gallium on the silicon site near the interface of a-SiO$_{2}$ on a-InGaZnO$_{4}$, z = 1.8 Å into a-SiO$_{2}$ (z = 0 at interface 2), bonding neighbors: 4 O / HSE06 (remark: one site in one model) / total spin moment in charge state +1 0.00 μB / nearest-neighbour distance of the Ga atom (Ga–O), q = +1 1.737 Å / partial charge of the gallium atom from intrinsic atomic orbitals, charge state +1 1.24 e
an O vacancy near the interface of amorphous Al2O3 on ZnO(11-20), 5.3 Å into the amorphous Al2O3 from interface 1, at a site bonded to 3 Al / HSE06 (remark: one site in one model) / total spin moment in charge state 0 0.00 μB / nearest Al–Al spacing across the vacancy for q = 0 2.80 Å
substitutional Al on the Si site near the interface of SiO$_{2}$ on the polar faces of Al$_{0.25}$Ga$_{0.75}$N, a-SiO$_{2}$/Al$_{0.25}$Ga$_{0.75}$N(000$\bar{1}$) N-face, interface 2, 5.7 Å into the a-SiO$_{2}$, site bonded to 4 O / HSE06 (remark: one site in one model) / total spin moment in charge state +1 0.00 μB / nearest-neighbour distance of the Al atom (Al–O), q = +1 1.673 Å / partial charge of the aluminum atom from intrinsic atomic orbitals, charge state +1 1.50 e
N on C's site with added H near the interface of nitrided SiO2 on the polar faces of 4H-SiC, 4H-SiC (0001) Si-face/SiO$_{2}$ after nitridation, interface 1, 6.4 Å into the 4H-SiC / HSE06 (remark: one site in one model) / total spin moment in charge state 0 0.00 μB
near-interface indium vacancy at the Al$_{2}$O$_{3}$/In$_{0.5}$Ga$_{0.5}$As(001) interface with cation termination, 9.3 Å into the In0.5Ga0.5As from interface 2, the lower cation-terminated (001) face of In0.5Ga0.5As against Al2O3, at a site bonded to 4 As / HSE06 (remark: one site in one model) / total spin moment in charge state -3 0.00 μB / nearest As–As spacing across the vacancy for q = -3 3.45 Å
a regular Si-Si bond with added F near the interface of SiO2 on relaxed Si0.5Ge0.5(001), 0.7 Å into the Si0.5Ge0.5 from interface 2 / HSE06 (remark: one site in one model) / total spin moment in charge state +1 0.00 μB / nearest-neighbour distance of the F atom (F–Si), q = +1 1.777 Å / partial charge of the fluorine atom from intrinsic atomic orbitals, charge state +1 -0.47 e
Si vacancy near the interface of nitrided SiO2 on Si(110), 2.7 Å deep on the Si side of interface 1, 4 Si bonds at the site / HSE06 (remark: one site in one model; the defect moves or rebonds away from this site; its rebonding leaves an atom further out short of a bond) / total spin moment in charge state 0 0.00 μB / nearest Si–Si spacing across the vacancy for q = 0 2.35 Å
sulfur vacancy with an added nitrogen atom near the interface of amorphous SiO$_{2}$ deposited on monolayer MoS$_{2}$, distance to interface 1 = 1.5 Å, in 1L-MoS$_{2}$ / HSE06+D3(BJ) (remark: one site in one model) / total spin moment in charge state 0 1 μB / nearest-neighbour distance of the N atom (N–Mo), q = 0 1.991 Å / partial charge of the nitrogen atom from intrinsic atomic orbitals, charge state 0 -0.60 e / maximum Hirshfeld spin moment on a single atom (N), charge state 0 0.34 μB
complex of hydrogen with silicon-site nitrogen close to where Si$_{3}$N$_{4}$ meets (001)-oriented Si, distance from interface 2 into the Si: 9.0 Å / HSE06 (remark: one site in one model) / total spin moment in charge state +1 1 μB / maximum Hirshfeld spin moment on a single atom (Si), charge state +1 0.44 μB
Si dangling bond with three Si back-bonds in the presence of added SH, near the Al$_{2}$O$_{3}$/Si(001) interface, top interface Al$_{2}$O$_{3}$/Si(001), no. 1, 0.9 Å on the Si side / HSE06 (remark: one site in one model; the passivant also bonds to other atoms) / total spin moment in charge state 0 0.00 μB
interstitial O near the Si(001)/HfO$_{2}$ interface, 6.5 Å into the amorphous HfO2 from interface 1, the upper (001) face of Si against HfO2, bonded to 3 Hf + 1 O at charge 0, bonded to 3 Hf at charge -2 / HSE06 (remark: one site in one model) / total spin moment in charge state 0 0.00 μB / minimum bond length at the O atom (O–O bond), charge state 0 1.417 Å / partial charge of the oxygen atom from intrinsic atomic orbitals, charge state 0 -0.39 e
V_O with added S near the a-HfO$_{2}$/a-Al$_{2}$O$_{3}$ interface, 0.1 Å from interface 1 on the amorphous Al$_{2}$O$_{3}$ side / HSE06 (remark: one site in one model; the passivant doesn't stay bonded at the defect; its depth differs with its charge) / total spin moment in charge state +4 0.00 μB / nearest-neighbour distance of the S atom (S–O), q = +4 1.559 Å / partial charge of the sulfur atom from intrinsic atomic orbitals, charge state +4 0.92 e
N on O's site near the interface of amorphous Al2O3 on amorphous InGa3Zn2O8, 0.7 Å into the amorphous Al2O3 from interface 1, at a site bonded to 3 Al / HSE06 (remark: one site in one model) / total spin moment in charge state 0 1 μB / nearest-neighbour distance of the N atom (N–Al), q = 0 1.848 Å / partial charge of the nitrogen atom from intrinsic atomic orbitals, charge state 0 -0.77 e / maximum Hirshfeld spin moment on a single atom (N), charge state 0 0.72 μB
Al vacancy near the Si$_{3}$N$_{4}$/polar-Al$_{0.25}$Ga$_{0.75}$N interfaces, 1.4-Å depth in Al$_{0.25}$Ga$_{0.75}$N relative to interface 2, (000$\bar{1}$) (N-polar) Al$_{0.25}$Ga$_{0.75}$N face adjoining Si$_{3}$N$_{4}$, bonded to 4 N atoms / HSE06 (remark: one site in one model) / total spin moment in charge state +3 0.00 μB / nearest N–N spacing across the vacancy for q = +3 1.27 Å
V_O plus 2 N replacing 2 neighboring O, near the a-Al$_{2}$O$_{3}$/a-In$_{3}$GaZn$_{2}$O$_{8}$ heterointerface, 0.4 Å from interface 1 on the amorphous In$_{3}$GaZn$_{2}$O$_{8}$ side / HSE06 (remark: one site in one model; involves a charge at which two N have bonded as N2 or its anion) / total spin moment in charge state +6 0.00 μB
an adatom of Ag on free-standing monolayer 1T-HfS2 / HSE06 (remark: such sites, shapes and spins missed their lab check) / net spin magnetic moment (q = +1) 0.0 μB / minimum Ag–S distance for defect charge +1 2.62 Å / elevation of the silver atom above the sheet's outer plane of atoms with charge +1 1.57 Å / Bader charge of the Ag atom in charge state +1 0.58 e